| Crystal | Symmetry | Case | Functional | Remark | Result |
|---|---|---|---|---|---|
| orthorhombic TiPt3Al5 | Imm2, No. 44 | +1% uniaxial deformation along [100] | PBEsol+DMFT | - | largest local d moment surviving at long times in the paramagnet 0.187 μ_B; maximum equal-time d-shell moment 1.588 μ_B; mass enhancement m*/m 1.083 |
| orthorhombic LaFeCo | Imma, No. 74 | fixed ScFeCo cell | PBEsol+DMFT | - | largest local d moment surviving at long times in the paramagnet 1.277 μ_B; maximum equal-time d-shell moment 2.090 μ_B; mass enhancement m*/m 2.315 |
| orthorhombic Co2O | Pnnm, No. 58 | fixed Co2N cell | PBEsol+DMFT | - | largest local d moment surviving at long times in the paramagnet 1.214 μ_B; maximum equal-time d-shell moment 1.802 μ_B; mass enhancement m*/m 3.461 |
| hexagonal Ni3AuIn2 | P6/mmm, No. 191 | - | PBEsol+DMFT | - | largest local d moment surviving at long times in the paramagnet 0.133 μ_B; maximum equal-time d-shell moment 0.997 μ_B; mass enhancement m*/m 1.462 |
| monoclinic SrCuMnGe2 | C2, No. 5 | - | PBEsol+DMFT | not the ground state | largest local d moment surviving at long times in the paramagnet 2.959 μ_B; maximum equal-time d-shell moment 3.247 μ_B |
| cubic Zr3TiO8 | P-43m, No. 215 | at 7.5 gigapascals | PBEsol+DMFT | - | largest local d moment surviving at long times in the paramagnet 0.037 μ_B; maximum equal-time d-shell moment 1.183 μ_B |
| monoclinic Ni2GaS3 | Cm, No. 8 | - | PBEsol+DMFT | - | largest local d moment surviving at long times in the paramagnet 0.328 μ_B; maximum equal-time d-shell moment 1.073 μ_B; mass enhancement m*/m 1.831 |
| hematite (ferric oxide) | - | +1.12% shear deformation between [11-20] and [0001] | PBEsol+DMFT | - | largest local d moment surviving at long times in the paramagnet 4.714 μ_B; maximum equal-time d-shell moment 4.740 μ_B |